DFT results

At the HSE06+D3(BJ) level, TiSnS2Se2 (space group Cm) (uniaxial strain ∥ [010]: -1.6%) shows a calculated band gap of 0.00 eV. At the PET-OMat-S (machine-learned potential) level, SrRu2Ga5 (space group Immm) shows a bulk modulus B_0 of 61 GPa.